Calculated properties

With vdW-DF-C09, we obtain for a neutral selenium vacancy in ordered SnSSe$_{0.5}$Te$_{0.5}$ [P3m1] (24-atom cell) a density of states within about 0.4 eV of the Fermi energy of 0.285 states/eV per atom.